Computed values

When BaNi3As3 (Pm-3n) is calculated with r²SCAN, the density is 6.51 g/cm³, the cohesive energy is 4.08 eV/atom and the states at Fermi level is 0.71 per eV per atom.
Experimentally, Ba3N2 (phase not stated) has a formation enthalpy of -368 kJ/mol (298 K). When Ba$_{3}$N$_{2}$ (R$\bar{3}$c, no. 167) is calculated with r2SCAN+rVV10, the formation energy is -0.57 eV/atom.
We ran r2SCAN+D4 on I$_{2}$S$_{14}$Se$_{2}$ (C2/m, no. 12) and found that its density is 2.43 g/cm³ and its energy above competing phases is 40 meV/atom.
When Gd$_{3}$Ge$_{2}$Ni (Pnma, no. 62) is calculated with r²SCAN, the density is 8.17 g/cm³, the energy above competing phases is -44 meV/atom, the cohesive energy is 4.92 eV/atom and the states at Fermi level is 0.41 per eV per atom.
When Co3Zn (Pm-3m) is calculated with PBE, the formation energy is 0.08 eV/atom.
When gamma-Ag$_{3}$IS is calculated with r²SCAN, the net magnetic moment is 0.00 μB/atom.
We ran r2SCAN+D3 on Mg(OH)$_{2}$·H$_{2}$O (C2, no. 5) and found that its density is 2.05 g/cm³ and its energy above competing phases is 41 meV/atom.
When BaNNbO$_{2}$ (P4mm, no. 99) is calculated with r2SCAN+rVV10, the bulk modulus is 122 GPa.
When LaPt (Fm$\bar{3}$m, no. 225) is calculated with PBE, the volume is 27.3 Å³/atom.
When LiNZn (P6$_{3}$/mmc, no. 194) is calculated with r²SCAN, the net magnetic moment is 0.00 μB/atom.
When Na2Sn(C2O4)2 (C2/c) is calculated with r²SCAN, the formation energy is -1.46 eV/atom.
We ran r2SCAN+rVV10 fit to orders, mean field on CrO$_{5}$PV (C2/c, no. 15) (transition: Néel) and found that its mean-field Néel temperature by the fit to orders is 851 K.